First-principles data

monoclinic PbBi (space group C2/m) was studied in DFT-PBE, where its shortest distance from Pb to another atom equals 3.157 Å.

monoclinic ordered PbS0.5Se0.5 (space group C2/m) was studied in DFT-PBE, where its shortest distance from Pb to another atom equals 2.998 Å.

Within DFT-PBEsol, PX-phase PbTiO3 (remark: doubtful) is found to have a shortest distance from Pb to another atom of 2.247 Å.